Computed values

## Mg3P2 (space group P-3m1, no. 164)
an optimally tuned hybrid results
computed electronic band gap: 2.05 eV
measured: Mg3P2 (Ia-3): band gap 1.6 eV (approximate value)

## Sc4Ru7SiAs5 (space group P4/nmm, no. 129)
DFT-r2SCAN results
incompressibility: 185 GPa

## Hf2Ni8Be9 (space group R-3m, no. 166)
DFT-r2SCAN results
volumetric mass density: 7.82 g/cm³
E_coh per atom: 4.79 eV per atom
density of states at the Fermi level: 0.67 per eV per atom

## Ruddlesden–Popper Sr3V2O7
DFT-PBE results
site magnetic moment (max.): 0.38 Bohr magnetons
magnetisation μ_0M: 0.00 T
abs(P(E_F)): 0.0 %
ferromagnetic stabilization energy relative to the lowest competing magnetic order: -11 meV per magnetic atom

## KLa(CO3)2 (space group Pmc2_1, no. 26)
DFT-PBE results
volume per atom: 14.8 Å3/atom

## Mn3Si2B3O12 (space group Ia-3d, no. 230)
r2SCAN+U results
volume per atom: 8.1 Å3/atom

## Li2MoO2 (space group Immm, no. 71)
r2SCAN+U results
volumetric mass density: 4.33 g/cm³

## BaCaAl4O8 (space group Imm2, no. 44)
DFT-HSE06 results
computed electronic band gap: 6.33 eV

## gamma-In2Se3
DFT-r2SCAN results
ε_elec from r2SCAN: 6.56
measured: In2Se3 (phase not stated): electronic permittivity 9.53

## La3CdAlS7 (space group P6_3, no. 173)
r2SCANh results
computed direct band gap: 3.47 eV
volumetric mass density: 4.60 g/cm³
E_compound − E_competing phases: 11 meV atom⁻¹

## LuNbCS (space group R3m, no. 160)
DFT-PBE results
volume per atom: 15.0 Å3/atom

## Fe2Se3 (space group Cmcm, no. 63)
r2SCAN linear response results
linear-response magnon bandwidth W: 253 meV
linear-response Curie–Weiss temperature Θ_CW: -3047 K
spin-wave velocity v_sw from linear-response theory: 100.5 km/s
mean-field Néel temperature T_N from linear-response theory: 1989 K

## Cs3HgCd2As3 (space group P-62m)
HSEsol results
computed direct band gap: 0.20 eV
volumetric mass density: 5.73 g/cm³

## Sn (space group C2/m)
DFT-r2SCAN results
magnetization M: 0.00 μB/atom

## TlFeF6 (space group P-31c)
r2SCAN+U results
volumetric mass density: 5.67 g/cm³

## CrP2 (space group Pnnm, no. 58)
r2SCAN+rVV10 results
volumetric mass density: 4.21 g/cm³
E_coh per atom: 4.05 eV per atom